crystal; symmetry; system; functional; result
NbMoSn4; I4/mcm; Sb substituting for Sn, 1 in 16; SevenNet-l3i5 (machine-learned potential); substitution energy E_sub -0.04 eV
wolframite InTaO4; P2/c; Hg substituting for In, 1 in 8; HSE; "lattice parameter a 4.850 Å; b 5.829 Å; lattice constant c 5.165 Å; mean distance between the dopant and its 6 nearest neighbours 2.235 Å; per-atom volume change ΔV/V0 0.819 %"